Calculated properties

graphite (C) (space group P63/mmc), +1.2% shear strain between [11-20] and [0001] by r²SCAN+rVV10 -> lowest optical-branch frequency at the BZ center (negative for an imaginary mode) 47.02 cm^-1